Compound & Symmetry & Theory & Remark & Result \\
\hline
ordered KNa0.5Li0.5S0.5Se0.5 & Pmm2 & WC & doubtful & hole mass (harmonic mean over directions) 1.263 m_e \\
ordered Mg0.25Cd0.75Se0.25Te0.75 & R3m & PBEsol & - & hole mass (harmonic mean over directions) 0.197 m_e; shear modulus (Hill average) 14.09 GPa; Young's modulus (Hill average) 37.99 GPa; elastic constant C11 65.23 GPa; elastic constant C12 32.67 GPa \\
ordered GaInTe0.5S1.5Se & P1 & PBEsol & doubtful & hole mass (harmonic mean over directions) 1.079 m_e \\
HfSn5Se12 & C2 & AM05 & - & hole mass (harmonic mean over directions) 1.473 m_e \\
ordered Ba0.8Ca0.2S & I4/mmm & rVV10 & - & hole mass (harmonic mean over directions) 0.620 m_e \\
SbAlSe3 & R3m & rVV10 & - & hole mass (harmonic mean over directions) 0.293 m_e; shear modulus (Hill average) 12.90 GPa; Young's modulus (Hill average) 34.84 GPa; elastic constant C11 74.41 GPa; elastic constant C12 46.83 GPa \\
Ba2CaTa2O8 & R-3m & WC & doubtful & hole mass (harmonic mean over directions) 2.622 m_e \\
ordered Sr0.5Ca0.5BiBS4 & Cm & HLE17 & doubtful & hole mass (harmonic mean over directions) 0.872 m_e \\
Pb3Bi2Se6 & R-3m & LAK & - & hole mass (harmonic mean over directions) 0.323 m_e \\
BaSrZr2O6 & Imm2 & LDA & doubtful & hole mass (harmonic mean over directions) 2.515 m_e \\
K4SSe & P4/mmm & PBEsol & doubtful & hole mass (harmonic mean over directions) 2.782 m_e \\
ordered BeZn1.5Cd0.5Se0.5S1.5Te & P1 & PBEsol & doubtful & hole mass (harmonic mean over directions) 0.496 m_e \\
ordered ZnSe0.25S0.5Te0.25 & I-4 & PBEsol & - & hole mass (harmonic mean over directions) 0.306 m_e; shear modulus (Hill average) 30.01 GPa; Young's modulus (Hill average) 78.27 GPa; highest zone-centre vibration of the computed cell 306.0 cm⁻¹; energy of mixing from Zn4Se3Te and Zn4S3Te in the I-42m structure -1.727 meV/atom; Poisson's ratio (Hill average) 0.304 \\
ordered Mo0.75W0.25O3 & P1 & PBEsol & doubtful & hole mass (harmonic mean over directions) 1.734 m_e \\
Cs3ClBr2 & P-3m1 & WC & doubtful & hole mass (harmonic mean over directions) 2.204 m_e \\
MgPb2Zn2Se5 & I-4m2 & vdW-DF3-opt2 & doubtful & hole mass (harmonic mean over directions) 0.729 m_e \\
NaLi2As & R3m & LDA & doubtful: the gap is so narrow that the bands may be inverted & hole mass (harmonic mean over directions) 0.223 m_e \\
CaP2O6 (calcium metaphosphate) & C2/m & LDA & - & hole mass (harmonic mean over directions) 1.982 m_e \\
Cd5OSe4 & I-4m2 & PBEsol & doubtful: the gap is so narrow that the bands may be inverted & hole mass (harmonic mean over directions) 0.091 m_e \\
ordered Cs0.5Rb0.5PbF3 & Pm & WC & doubtful & hole mass (harmonic mean over directions) 1.599 m_e \\
CdSbCl & P2_1/m & optB88-vdW & - & hole mass (harmonic mean over directions) 0.621 m_e; shear modulus (Hill average) 10.98 GPa; Young's modulus (Hill average) 28.56 GPa; Poisson's ratio (Hill average) 0.300 \\
Fr2SbIBr4 & I4mm & r²SCAN & doubtful & hole mass (harmonic mean over directions) 2.647 m_e \\
SrO3 & Aea2 & PBEsol & - & hole mass (harmonic mean over directions) 2.029 m_e; shear modulus (Hill average) 18.01 GPa; Young's modulus (Hill average) 49.33 GPa; Poisson's ratio (Hill average) 0.370; longitudinal speed of sound in a polycrystal 4.663 km/s \\
ordered Mg0.5Zn0.5Te0.25S0.75 & Cm & HSE06 & doubtful & hole mass (harmonic mean over directions) 0.552 m_e \\